Computed values

| Formula | Space group | Case | Method | Remark | ²⁷Al Fermi contact coupling A_iso [MHz] | Axial part b of the aluminum-27 hyperfine interaction (A∥ = A_iso + 2b) [MHz] |
|---|---|---|---|---|---|---|
| wurtzite aluminum nitride | P63mc | Al-site Be adjacent to N-site C, charge +1, spin 1/2, about Cs symmetry, nucleus: Al with 3 N at 1.86 to 1.88 Å and 1 C at 1.94 Å, 1.94 Å from the atom with the most spin | HSE | this charge is never the stable one; the isotropic part lacks core polarization | -21.1 | -0.45 |
| sapphire (alumina) | - | Al-site Cd, charge +1, spin 1, about C3 symmetry, nucleus: Al with 6 O at 1.82 to 1.96 Å, 1.9 Å from the atom with the most spin, mean of 3 alike | r2SCAN on HSE06 geometries | the isotropic part lacks core polarization | -5.91 | -0.24 |